beta-Ag3VO4
functional: r²SCAN
formation energy per atom: -1.23 eV atom⁻¹

Ti2V3P5 [C222_1]
functional: r2SCAN+rVV10
formation energy per atom: -1.05 eV atom⁻¹

Zr3PtB3 [Cmcm]
functional: r²SCAN
formation energy per atom: -0.97 eV atom⁻¹

CoTiW2S6 [P312]
functional: r2SCAN+rVV10
formation energy per atom: -0.96 eV atom⁻¹

ScHg2Sn [I4/mmm]
functional: r2SCAN+rVV10
formation energy per atom: -0.32 eV atom⁻¹

Mn3MoO6 [R3]
functional: r2SCAN+U
formation energy per atom: -2.01 eV atom⁻¹

PdAs2O6 [P-31m]
functional: r²SCAN
formation energy per atom: -1.09 eV atom⁻¹

Cu5Se3 [I4/mmm]
functional: r2SCAN+rVV10
formation energy per atom: -0.03 eV atom⁻¹

SrCuAsF7 [P2_1/c]
functional: r²SCAN
formation energy per atom: -2.72 eV atom⁻¹

Ba2SrFeN3 [P-1]
functional: r²SCAN
formation energy per atom: -0.75 eV atom⁻¹

Co2Ni3B2 [C2/c]
functional: r²SCAN
formation energy per atom: -0.17 eV atom⁻¹

Mn6CoGe [Amm2]
functional: r²SCAN
formation energy per atom: -0.09 eV atom⁻¹

SrSb2Te4 [P2_1/m]
functional: r²SCAN
formation energy per atom: -0.64 eV atom⁻¹

ScRh2 [Fd-3m]
functional: r²SCAN
formation energy per atom: -0.73 eV atom⁻¹

TiMnFeGa [F-43m]
functional: optB88-vdW
formation energy per atom: -0.30 eV atom⁻¹

CaFe4N4 [I4/m]
functional: r²SCAN
formation energy per atom: -0.38 eV atom⁻¹